At the r2SCAN+rVV10 level, Th2Na3RbP4 (P-3m1) shows an average volume per atom of 28.2 Å^3/atom.